Calculated properties

orthorhombic Ca5F22Zr3 [P2_12_12] | r2SCAN | mass per unit volume 4.06 g cm⁻³ | signed distance to the hull of all other phases (positive above) -9 meV atom⁻¹ | E_coh per atom 5.74 eV per atom
orthorhombic O3Sn2Sr [Pnma] | r2SCAN | mass per unit volume 5.52 g cm⁻³ | signed distance to the hull of all other phases (positive above) 173 meV atom⁻¹ | E_coh per atom 4.67 eV per atom
monoclinic Ag2HgS2SnTe2 [C2] | r2SCAN+rVV10 | mass per unit volume 6.29 g cm⁻³ | signed distance to the hull of all other phases (positive above) 60 meV atom⁻¹ | E_coh per atom 2.92 eV per atom
tetragonal BaH2O [P4/nmm] | r2SCAN | mass per unit volume 4.60 g cm⁻³ | signed distance to the hull of all other phases (positive above) -16 meV atom⁻¹ | E_coh per atom 3.85 eV per atom
trigonal Na6OTe2 [P-3m1] | r2SCAN | mass per unit volume 3.25 g cm⁻³ | signed distance to the hull of all other phases (positive above) 22 meV atom⁻¹ | E_coh per atom 2.72 eV per atom
triclinic O12Sr4TiZr3 [P-1] | r2SCAN+rVV10 | mass per unit volume 5.40 g cm⁻³ | signed distance to the hull of all other phases (positive above) 15 meV atom⁻¹ | E_coh per atom 6.85 eV per atom
tetragonal AlI2Pd5 [I4/mmm] | r2SCAN+rVV10 | mass per unit volume 8.33 g cm⁻³ | signed distance to the hull of all other phases (positive above) 6 meV atom⁻¹ | E_coh per atom 4.04 eV per atom | DOS at the Fermi level 0.33 per eV per atom [observed: density 8.405 g/cm³ (single crystal, X-ray density, X-ray diffraction)]
monoclinic N4Ta2Zr [C2/m] | r2SCAN | mass per unit volume 9.83 g cm⁻³ | E_coh per atom 7.25 eV per atom | DOS at the Fermi level 0.35 per eV per atom
orthorhombic BaPdSn [Pnma] | r2SCAN | mass per unit volume 7.47 g cm⁻³ | signed distance to the hull of all other phases (positive above) 88 meV atom⁻¹ | E_coh per atom 3.86 eV per atom | DOS at the Fermi level 0.26 per eV per atom
orthorhombic Bi2PbS4 [Pnma] | r2SCAN | mass per unit volume 6.84 g cm⁻³ | signed distance to the hull of all other phases (positive above) -1 meV atom⁻¹ | E_coh per atom 3.22 eV per atom [observed: density 7.04 g/cm³ (galenabismuthite, 298 K)]
orthorhombic InMg2N4P [Pmn2_1] | r2SCAN | mass per unit volume 4.38 g cm⁻³ | signed distance to the hull of all other phases (positive above) 8 meV atom⁻¹ | E_coh per atom 4.41 eV per atom
orthorhombic Al5Ru6Ta [Cmmm] | r2SCAN | mass per unit volume 9.34 g cm⁻³ | signed distance to the hull of all other phases (positive above) -8 meV atom⁻¹ | E_coh per atom 6.06 eV per atom | DOS at the Fermi level 0.67 per eV per atom
YCu4In [F-43m] | r2SCAN | mass per unit volume 8.22 g cm⁻³ | signed distance to the hull of all other phases (positive above) -28 meV atom⁻¹ | E_coh per atom 3.99 eV per atom | DOS at the Fermi level 0.04 per eV per atom
MgMnSe2 [P-4m2] | r2SCAN | mass per unit volume 3.84 g cm⁻³ | signed distance to the hull of all other phases (positive above) 7 meV atom⁻¹ | E_coh per atom 3.70 eV per atom
rhombohedral Ag3Mg2O6Sb [R-3c] | r2SCAN | mass per unit volume 6.32 g cm⁻³ | signed distance to the hull of all other phases (positive above) -57 meV atom⁻¹ | E_coh per atom 4.25 eV per atom
Sr3Cu2Sn7 [Cmmm] | r2SCAN | mass per unit volume 6.36 g cm⁻³ | signed distance to the hull of all other phases (positive above) 46 meV atom⁻¹ | E_coh per atom 3.42 eV per atom | DOS at the Fermi level 0.36 per eV per atom
scheelite-type CaMoO4 [I4_1/a] | r2SCAN | mass per unit volume 4.27 g cm⁻³ | signed distance to the hull of all other phases (positive above) -186 meV atom⁻¹ | E_coh per atom 5.93 eV per atom [observed: density 4.34 g/cm³ (powellite, natural mineral, typical average)]
orthorhombic As3Ga5Te3 [Pmm2] | r2SCAN+rVV10 | mass per unit volume 5.53 g cm⁻³ | signed distance to the hull of all other phases (positive above) 17 meV atom⁻¹ | E_coh per atom 3.29 eV per atom
Fe2(SeO4)3 [P21/c] | r2SCAN+U | mass per unit volume 3.90 g cm⁻³ | signed distance to the hull of all other phases (positive above) -50 meV atom⁻¹
Mg5TeSe4 [I-4m2] | r2SCAN+rVV10 | mass per unit volume 3.43 g cm⁻³ | signed distance to the hull of all other phases (positive above) 30 meV atom⁻¹ | E_coh per atom 3.59 eV per atom
trigonal STe2Y3 [P-3m1] | vdW-DF-cx | mass per unit volume 5.97 g cm⁻³ | signed distance to the hull of all other phases (positive above) 59 meV atom⁻¹ | DOS at the Fermi level 0.71 per eV per atom
orthorhombic BiCTi3 [Cmcm] | r2SCAN | mass per unit volume 7.49 g cm⁻³ | signed distance to the hull of all other phases (positive above) -9 meV atom⁻¹ | E_coh per atom 5.38 eV per atom | DOS at the Fermi level 0.57 per eV per atom
rhombohedral Bi2S2Te [R3m] | r2SCAN+rVV10 | mass per unit volume 7.03 g cm⁻³ | signed distance to the hull of all other phases (positive above) 21 meV atom⁻¹ | E_coh per atom 3.13 eV per atom
tetragonal Ba2CaO6W [I4/m] | r2SCAN | mass per unit volume 6.66 g cm⁻³ | signed distance to the hull of all other phases (positive above) -69 meV atom⁻¹ | E_coh per atom 6.19 eV per atom